DFT results

strontium titanium niobium oxide (Sr2TiNbO6) (space group Fm-3m, no. 225) by r²SCAN (remark: doubtful: it includes the strain energy of another functional's geometry) => energy of mixing from SrNbO3 and SrTiO3 in the Pm-3m structure -24.38 meV/atom